At the RPBE on r2SCAN geometries level, the N primary knock-on atom (PKA) in disilicon dinitride oxide (Si2N2O) (sinoite structure, axes c < b < a, bonded to 3 Si, 200-atom cell at 0 K, kicked along [0.24 -0.08 -1], 35° from pointing at a bonded neighbour, on a line that passes 1.0 Å from the Si atom 1.4 Å ahead, one trajectory after a recoil of 20.6 eV) (remark: not checked against measurements) shows a trajectory's peak potential energy above that of the defect-free crystal of 15.91 eV. According to PBEsol on r2SCAN geometries, the F primary knock-on atom (PKA) in aluminium trifluoride (AlF3) (α-AlF3 structure, bonded to 2 Al, 176-atom cell at 0 K, kicked along [-0.74 -0.26 1 0.58], 97° from pointing at a bonded neighbour, on a line that passes 0.1 Å from the F atom 2.9 Å ahead, one trajectory after a recoil of 24.8 eV) (remark: not checked against measurements) has a trajectory's peak potential energy above that of the defect-free crystal of 15.32 eV. According to PBEsol on r2SCAN geometries, the As primary knock-on atom (PKA) in aluminium arsenide (AlAs) (space group F-43m) (bonded to 4 Al, 144-atom cell at 0 K, kicked about 3° off [111], 68° from pointing at a bonded neighbour, on a line that passes 2.1 Å from the Al atom 4.2 Å ahead, one trajectory after a recoil of 14.3 eV) (remark: not checked against measurements) has a trajectory's peak potential energy above that of the defect-free crystal of 10.48 eV. At the HSE06 on r2SCAN geometries level, the O primary knock-on atom (PKA) in indium gallium zinc oxide (InGaZnO4) (layered, Ga/Zn-ordered structure, axes b < a < c, bonded to 1 Ga and 3 In, 182-atom cell at 0 K, kicked along [-0.93 1 -0.13], 51° from pointing at a bonded neighbour, on a line that passes 0.7 Å from the O atom 3.3 Å ahead, one trajectory after a recoil of 20.6 eV) (remark: not checked against measurements; may be off, as a trajectory didn't conserve energy well) shows a trajectory's peak potential energy above that of the defect-free crystal of 15.97 eV. According to PBEsol on r2SCAN geometries, the Si primary knock-on atom (PKA) in carborundum (SiC) (space group P6_3mc) (4H polytype, on one of the polytype's inequivalent sites, bonded to 4 C, 192-atom cell at 0 K, kicked about 3° off [0001], 3° from pointing at a bonded neighbour, on a line that passes 0.1 Å from the C atom 1.9 Å ahead, one trajectory after a recoil of 61.6 eV) (remark: not checked against measurements) has a trajectory's peak potential energy above that of the defect-free crystal of 43.21 eV. At the RPBE on r2SCAN geometries level, a recoiling Ga atom in GaSb (space group F-43m) (bonded to 4 Sb, 144-atom cell at 0 K, kicked about 3° off [100], 53° from pointing at a bonded neighbour, on a line that passes 2.0 Å from the Sb atom 4.7 Å ahead, one trajectory after a recoil of 13.1 eV) (remark: not checked against measurements) shows a trajectory's peak potential energy above that of the defect-free crystal of 10.02 eV. At the r2SCAN molecular dynamics level, the W primary knock-on atom (PKA) in tungsten(IV) selenide (WSe2) (2H polytype, bonded to 6 Se, 150-atom cell at 0 K, at r2SCAN+rVV10's lattice, kicked about 3° off [-1010], 38° from pointing at a bonded neighbour, on a line that passes 1.6 Å from the W atom 2.9 Å ahead, one trajectory after a recoil of 42.8 eV) shows a PE at 98.83 fs, referenced to the perfect lattice of 31.29 eV, a PE at 140.91 fs, referenced to the perfect lattice of 28.24 eV, a PE at 210.98 fs, referenced to the perfect lattice of 26.49 eV, a PE at 316.95 fs, referenced to the perfect lattice of 26.07 eV, a PE at 474.49 fs, referenced to the perfect lattice of 22.17 eV and a PE at 705.81 fs, referenced to the perfect lattice of 19.90 eV. According to r2SCAN molecular dynamics, the N primary knock-on atom (PKA) in gallium mononitride (GaN) (space group P6_3mc) (wurtzite structure, bonded to 4 Ga, 192-atom cell at 0 K, kicked along [-0.37 1 -0.63 0.32], 20° from pointing at a bonded neighbour, on a line that passes 0.7 Å from the Ga atom 1.8 Å ahead, one trajectory after a recoil of 29.7 eV) (remark: may depend on the k-points and the cell's size) has a PE at 26.46 fs, referenced to the perfect lattice of 14.61 eV, a PE at 38.42 fs, referenced to the perfect lattice of 17.75 eV, a PE at 58.59 fs, referenced to the perfect lattice of 20.23 eV, a PE at 88.31 fs, referenced to the perfect lattice of 22.87 eV, a PE at 132.05 fs, referenced to the perfect lattice of 21.93 eV and a PE at 195.97 fs, referenced to the perfect lattice of 15.67 eV. According to HSE06 on r2SCAN geometries, a recoiling B atom in BN (hexagonal BN structure, bonded to 3 N, 192-atom cell at 0 K, at r2SCAN+rVV10's lattice, kicked along [-0.46 -0.54 1 -0.4], 46° from pointing at a bonded neighbour, on a line that passes 1.0 Å from the N atom 1.0 Å ahead, one trajectory after a recoil of 24.8 eV) (remark: not checked against measurements) has a trajectory's peak potential energy above that of the defect-free crystal of 21.75 eV. According to r2SCAN molecular dynamics, a recoiling Mo atom in MoS2 (2H polytype, bonded to 6 S, 150-atom cell at 0 K, at r2SCAN+rVV10's lattice, kicked about 3° off [10-10], 65° from pointing at a bonded neighbour, on a line that passes 1.4 Å from the Mo atom 2.8 Å ahead, one trajectory after a recoil of 51.4 eV) has a PE at 69.03 fs, referenced to the perfect lattice of 36.08 eV, a PE at 103.77 fs, referenced to the perfect lattice of 41.17 eV, a PE at 150.85 fs, referenced to the perfect lattice of 36.60 eV, a PE at 228.98 fs, referenced to the perfect lattice of 31.55 eV, a PE at 340.24 fs, referenced to the perfect lattice of 30.71 eV and a PE at 509.25 fs, referenced to the perfect lattice of 24.72 eV. According to r²SCAN, the Hf primary knock-on atom (PKA) in hafnium(IV) oxide (HfO2) (monoclinic baddeleyite structure, axes a < b < c, β = 99°, bonded to 7 O, 192-atom cell at 0 K, kicked along [-1 -0.09 0.02], 47° from pointing at a bonded neighbour, on a line that passes 0.8 Å from the O atom 3.5 Å ahead, one trajectory after a recoil of 51.4 eV) (remark: not checked against measurements) has a trajectory's peak potential energy above that of the defect-free crystal of 33.69 eV. At the PBEsol on r2SCAN geometries level, a recoiling S atom in WS2 (2H polytype, bonded to 3 W, 150-atom cell at 0 K, at r2SCAN+rVV10's lattice, kicked along [-0.18 -0.82 1 0.12], 50° from pointing at a bonded neighbour, on a line that passes 0.8 Å from the W atom 3.9 Å ahead, one trajectory after a recoil of 11.9 eV) (remark: not checked against measurements) shows a trajectory's peak potential energy above that of the defect-free crystal of 9.47 eV.